Calculated properties

CaMgTi2O6 (space group Imm2) by rSCAN (remark: doubtful: it includes the strain energy of another functional's geometry) -> formation energy -3.31 eV/atom
SrBPF10 (space group P-62m, #189) by DFT (PBE) -> formation energy -3.04 eV/atom